elementary step CH3N(CH2)CHC(CH2)O* + O* → CH2N(CH2)CHC(CH2)O* + OH* on Cu(111) by rev-vdW-DF2 (remark: not checked against measurements) -> reaction energy relative to isolated adsorbed species, without coadsorbate interactions 0.01 eV
surface reaction CH3OH_ads → CH2OH_ads + H_ads on Rh(111) with 3.0 × 10¹⁴ cm⁻² of preadsorbed CH2CHCH2, surface cell area 1.01 nm² by rev-vdW-DF2 (remark: not checked against measurements) -> reaction energy relative to isolated adsorbed species, without coadsorbate interactions -0.07 eV
conversion of surface-bound cyclo[CH(O)CH2CH2CHCHCH] to cyclo[CCHCH(O)CH2CH2CH] by O adatoms, with OH* as co-product, on W(110) by RPBE//rev-vdW-DF2 (remark: not checked against measurements) -> reaction energy relative to isolated adsorbed species, without coadsorbate interactions 0.69 eV
reaction Ru(cymene)(chd)* → Ru(cymene)* + chd* on Ru(0001), chd: 1,3-cyclohexadiene, cymene: p-cymene by rev-vdW-DF2 (remark: this method puts whole depositions too far uphill) -> reaction energy relative to isolated adsorbed species, without coadsorbate interactions -2.46 eV
reaction Ir(cod)(Cp)* → Ir(Cp)* + cod* on Ir(211), cod: 1,5-cyclooctadiene by rev-vdW-DF2 (remark: this method puts whole depositions too far uphill) -> reaction energy relative to isolated adsorbed species, without coadsorbate interactions -3.52 eV
the reaction CH4* → CH3* + H* on Si-terminated C49-TiSi2(021) (axes a < c < b) by RPBE//rev-vdW-DF2 (remark: not checked against measurements) -> reaction energy relative to isolated adsorbed species, without coadsorbate interactions -0.12 eV
CH2CH(C)O* dissociation to CHCH(C)O* + H* at the (111) surface of molybdenum by RPBE//rev-vdW-DF2 (remark: not checked against measurements) -> reaction energy relative to isolated adsorbed species, without coadsorbate interactions -0.40 eV
the reaction SiF2N(CH3)2* → SiFN(CH3)2* + F* on Si-terminated CoSi2(111) by optB88-vdW//rev-vdW-DF2 (remark: not checked against measurements) -> reaction energy relative to isolated adsorbed species, without coadsorbate interactions 0.80 eV
CH3CH(CH3)NCH2* dissociation to CH3CH(CH3)NCH* + H* at the (111) surface of nickel by optB88-vdW//rev-vdW-DF2 (remark: not checked against measurements) -> reaction energy relative to isolated adsorbed species, without coadsorbate interactions -0.40 eV
Co(0001) with 4.8×10¹⁴ I/cm² on its terrace, etch step *CoI + *I → CoI2(g) (the Co is an adatom, and takes I from the terrace), 0.84 nm² surface cell by rev-vdW-DF2//r2SCAN+rVV10 (remark: not checked against measurements; another form of the site takes a further ligand with no barrier; other bonds change too) -> reaction energy with the adsorbed products as the final state -0.34 eV
amorphous MoO3, OH coverage 4.1 nm⁻² (native MoOx model), reaction O-H* + HfCl4 → O-HfCl3* + HCl at a full inhibitor layer of acetic acid (bound by AcOH + OH* → C2H3O2* + H2O; 4.1 per nm²), less one molecule per cell,, 1.46 nm² supercell by ωB97M-V//r2SCAN+rVV10 (remark: not checked against measurements; a structure isn't fully relaxed; one patch of a glass that a learned potential made; the reference layer relaxed to a lower form) -> overall reaction energy, separated reactants to separated products -0.87 eV
reaction SiOC(CH3)(CHC(CH3)(O))* → acac* + Si* on Ni/Si-terminated NiSi(111), acac: acetylacetonate by rev-vdW-DF2 (remark: not checked against measurements; the surface itself rearranges) -> reaction energy relative to isolated adsorbed species, without coadsorbate interactions -0.62 eV